DFT results

DFT-r2SCAN gives Ca2RuPt3 [R-3m] a transverse speed of sound in a polycrystal of 2.382 km/s and an elastic Debye temperature of 300.8 K. DFT-r2SCAN gives Hf5SnSe12 [F222] a transverse speed of sound in a polycrystal of 1.889 km/s and an elastic Debye temperature of 210.3 K. DFT-PBEsol gives Ga4AlP4As [I-4m2] a transverse speed of sound in a polycrystal of 3.489 km/s and an elastic Debye temperature of 420.2 K. DFT-PBEsol predicts that Zn3S2Te [Imm2] has a transverse speed of sound in a polycrystal of 2.487 km/s and an elastic Debye temperature of 296.1 K. DFT-PBEsol gives In3GaS2Se4 [P1] a transverse speed of sound in a polycrystal of 1.716 km/s and an elastic Debye temperature of 190.1 K. DFT (LDA) predicts that La2YScO6 [P-6m2] has a transverse speed of sound in a polycrystal of 2.991 km/s and an elastic Debye temperature of 375.7 K. DFT-PBEsol gives CaLuNO [Pmma] a transverse speed of sound in a polycrystal of 2.683 km/s and an elastic Debye temperature of 356.8 K. PET-OMat-S (machine-learned potential) gives Cu3InFe2S6 [C2] (remark: not the ground state) a transverse speed of sound in a polycrystal of 2.298 km/s and an elastic Debye temperature of 285.7 K. DFT-PBEsol predicts that GaAl2SbAs2 [Imm2] has a transverse speed of sound in a polycrystal of 2.868 km/s and an elastic Debye temperature of 325.7 K. DFT-PBEsol gives LiAg3TiSeS3 [R3m] a transverse speed of sound in a polycrystal of 1.798 km/s and an elastic Debye temperature of 212.4 K. Stillinger-Weber (force field) predicts that ZnHgSe2 [Cmmm] has a transverse speed of sound in a polycrystal of 1.755 km/s and an elastic Debye temperature of 194.3 K. DFT-PBEsol gives Na2InBiIBr5 [P1] a transverse speed of sound in a polycrystal of 1.051 km/s and an elastic Debye temperature of 108.3 K. DFT-PBEsol gives KNaYScS4 [P2/m] a transverse speed of sound in a polycrystal of 3.226 km/s and an elastic Debye temperature of 376.7 K. DFT-PBEsol gives MgCoMn3O8 [P63mc] (remark: not the ground state) a transverse speed of sound in a polycrystal of 3.875 km/s and an elastic Debye temperature of 599.0 K. DFT-r2SCAN gives SrPtSe6 [P-1] a transverse speed of sound in a polycrystal of 1.368 km/s and an elastic Debye temperature of 143.4 K. PET-MAD-S 1.6 (machine-learned potential) predicts that Ba3SrSSe3 [Pmmm] has a transverse speed of sound in a polycrystal of 2.389 km/s and an elastic Debye temperature of 243.0 K.